Calculated properties

[r²SCAN ΔSCF on r²SCAN+rVV10 geometries] amorphous Al₂O₃ with 7.2 F atoms/nm², surface Al atom (bonded to 2 F and 2 O, and to Cl of the adsorbate; 0.1 Å below the adsorbate-free surface's top heavy atom) beside intact adsorbed BCl3, coverage 0.90 per nm² (remark: its lab check passed, but had no case like this; one small patch, and a learned potential made the glass; the surface is metastable, as it has a lower form; partly dissociated, with a bond stretched by over 18%; at best metastable, as a reacted form is lower; a bond of the surface opens): XPS chemical shift of Al 2p3/2 from the substrate component = 0.14 eV, ΔBE_initial(Al 2p3/2) vs. substrate peak = -0.33 eV, screening component of the substrate-referenced aluminum 2p3/2 binding-energy shift = 0.47 eV
[RPBE ΔSCF on r²SCAN+rVV10 geometries] bare (110) face of RuAl, surface Al atom (bonded to 6 Ru and 4 Al, and to Cl of the adsorbate; 0.1 Å below the adsorbate-free surface's top heavy atom) beside reacted TaCl5 (split into Cl4Ta (on Al and Ru) and Cl (on Al and Ru)), coverage 1.00 per nm² (remark: its lab check passed, but had no case like this; other products may be lower): XPS chemical shift of Al 2p3/2 from the substrate component = 0.73 eV
[RPBE ΔSCF on r²SCAN+rVV10 geometries] bare (110) face of NiAl, surface Al atom (bonded to 6 Ni and 2 Al, and to Cl of the adsorbate; 0.2 Å above the adsorbate-free surface's top heavy atom; one of 4 alike) beside intact adsorbed WCl5, coverage 1.08 per nm² (remark: its lab check passed, but had no case like this): XPS chemical shift of Al 2p3/2 from the substrate component = 0.16 eV
[PBEsol ΔSCF on r²SCAN+rVV10 geometries] bare (10-10) face of AlN, surface Al atom (bonded to 3 N, and to Cl of the adsorbate; level with the adsorbate-free surface's top heavy atom; Al-N 1.84 to 1.92 Å, Al-adsorbate Cl 2.28 Å; one of 2 alike) beside intact adsorbed ZrCl4, coverage 1.08 per nm² (remark: its lab check passed, but had no case like this): XPS chemical shift of Al 2p3/2 from the substrate component = 1.15 eV